First-principles data

Pd₂AsTe (P2₁/c, #14) was studied in r²SCAN, harmonic, where its root-mean-square displacement of Te along one axis at 298 K by r2SCAN equals 0.0993 Å.
CuAu₂SbTe₄ (I4̄2m, #121) (element: Te) was studied in r²SCAN+rVV10, harmonic, where its root-mean-square displacement of Te along one axis at 298 K by r2SCAN equals 0.143 Å.